Computed values

| Crystal | Case | Method | Shortest F-Al distance [Å] | Shortest F-Ru distance [Å] | Bader charge of the F solute [e] | Expansion normal to the boundary, relative to the clean one [Å] |
|---|---|---|---|---|---|---|
| F_i at the Σ9(221)[1-10] STGB in RuAl (CsCl type) | with 1.25 solute atoms per square nanometre | DFT-r2SCAN | 1.86 | 2.38 | -0.96 | 0.09 |